## In2Ga7BN10 in P1
PET-OMat-S (machine-learned potential) results
ΔEf: -0.36 eV per atom